- Ti6PdAu in Pm-3, In substituting for Pd, 1 in 4: r2SCAN substitutional energy 0.43 eV
- Gd2Ge2O7 in C2/m, neutral Ge vacancy, 33-atom cell: HSE06 (remark: doubtful) calculated largest energy gap near the Fermi level 2.727 eV
- Au2AgIn2 in Pmmn: OFR2 (remark: doubtful: it includes the strain energy of another functional's geometry) heat of formation -0.18 eV per atom
- Cu2Ga2S3Te in C2, Hg substituting for Ga, 1 in 8: r2SCAN substitutional energy 1.62 eV
- (101) Ta2VMo3 surface in P4/mmm, 6.0 Å film: HSEsol vacuum work function 3.81 eV
- (100) Mn4RhCo3 surface in I4/mmm, 10.1 Å film: r2SCAN+rVV10 vacuum work function 4.42 eV
- TiSe2 in P63/mmc, sheet, 3 layers: LDA DOS near E_F (about ±0.2 eV) 0.406 states/eV per atom
- NbRu3Ge2 in P4/mmm, neutral V_Ru defect (13-fold site), 24-atom cell, from the pure elements: PET-OMAD-S (machine-learned potential) E_form 1.66 eV
- double perovskite MgLa2GeO6, Gd_La defect, 1 in 6: r2SCAN substitutional energy 0.47 eV
- Ca2Fe2P2CN in Imma: r2SCAN+rVV10 magnetic moment 0.36 μB per atom
- TiAl3 in I4/mmm, Cd substituting for Ti (site 2 of 2), 25% Cd: r2SCAN DOS near E_F (about ±0.4 eV) 0.443 states/eV per atom
- (110) Fe2Al surface in I41/amd, 5.0 Å film: PBEsol vacuum work function 4.33 eV